DFT results

trigonal In<sub>5</sub>GaP<sub>4</sub>As<sub>2</sub> (P3m1, no. 156), neutral arsenic on the phosphorus site (site 2 of 4), relative to the pure elements, supercell of 36 atoms by MS0 (remark: doubtful: it includes the strain energy of another functional's geometry) → formation energy 0.03 eV
tetragonal LaCu<sub>2</sub>BiO<sub>2</sub>Te<sub>2</sub> (P4mm, no. 99), neutral tellurium on the copper site, relative to the pure elements, supercell of 32 atoms by MACE-MPA-0 (machine-learned potential) → formation energy 1.45 eV
ScTi4Rh5 (P4/mmm), neutral Ti vacancy (14-fold site), 40-atom cell, from the pure elements by PBEsol → formation energy 1.87 eV
tetragonal TaNb<sub>8</sub> (I4/mmm, no. 139), neutral niobium vacancy defect (next to 8 Nb), supercell of 27 atoms, under tantalum-rich conditions by r2SCAN → formation energy 2.95 eV
Mg14CrGa (P-6m2), neutral Mg vacancy (next to 12 Mg), 32-atom cell, from the pure elements by r2SCAN (remark: doubtful: it includes the strain energy of another functional's geometry) → formation energy 0.90 eV
trigonal Ir<sub>3</sub>RhAl<sub>6</sub> (P3m1, no. 156), neutral rhodium on the aluminum site (site 5 of 6), relative to the pure elements, supercell of 30 atoms by PBEsol → formation energy 2.17 eV
rhombohedral MgZn<sub>6</sub>O<sub>7</sub> (R3, no. 146), neutral zinc vacancy defect (site 1 of 2), relative to the pure elements, supercell of 28 atoms by vdW-DF2 (remark: doubtful: it includes the strain energy of another functional's geometry) → formation energy 5.46 eV
tetragonal HfZr<sub>6</sub>In (P4/mmm, no. 123), neutral hafnium interstitial, relative to the pure elements, supercell of 32 atoms by PET-OMAD-S (machine-learned potential) → formation energy 3.17 eV
cubic Ta<sub>3</sub>Mo (Fm-3m, no. 225), neutral molybdenum vacancy defect, supercell of 32 atoms, under tantalum-rich conditions by MS0 → formation energy 3.47 eV
monoclinic CoZnO<sub>2</sub> (Pc, no. 7), neutral cobalt on the zinc site, relative to the pure elements, supercell of 32 atoms by HSE06 (remark: doubtful: it includes the strain energy of another functional's geometry) → formation energy -0.02 eV
tetragonal Ni<sub>9</sub>Si<sub>2</sub>Sb (P4/mmm, no. 123), neutral antimony vacancy defect, relative to the pure elements, supercell of 48 atoms by OFR2 (remark: doubtful: it includes the strain energy of another functional's geometry) → formation energy 1.96 eV
rhombohedral BaIr<sub>2</sub>PdGa<sub>4</sub> (R-3m, no. 166), neutral palladium vacancy defect, relative to the pure elements, supercell of 32 atoms by LDA (remark: doubtful: it includes the strain energy of another functional's geometry) → formation energy 1.30 eV
tetragonal Ca<sub>2</sub>Cu<sub>4</sub>Zn<sub>3</sub>Al (P-4m2, no. 115), neutral calcium vacancy defect, relative to the pure elements, supercell of 30 atoms by r²SCAN+D3(BJ) → formation energy 3.38 eV
hexagonal ScAuIn (P-62m, no. 189), neutral gold vacancy defect (next to 6 In and 3 Sc), relative to the pure elements, supercell of 27 atoms by r2SCAN → formation energy 1.03 eV
GaBNP, neutral nitrogen vacancy defect in a sheet, relative to the pure elements, supercell of 32 atoms by PBEsol → formation energy 3.53 eV
Cs2SrMgBi2 (P-4m2), neutral Cs vacancy, 24-atom cell, from the pure elements by r²SCAN+rVV10 → formation energy 2.45 eV